Computed values

We ran DFT-r2SCAN on GaAs (space group F-43m) doped with 6.9×10²⁰ cm⁻³ S occupying 3.12% of the As sublattice (periodically repeated neutral impurity with -43m point symmetry, at the pure host's r2SCAN lattice constants) (remark: not checked against measurements) and found that its average first-shell distance around sulfur is 2.482 Å, its off-centre displacement of sulfur is 0.00 Å and its average first-shell distance around the replaced atom in the undoped lattice is 2.454 Å.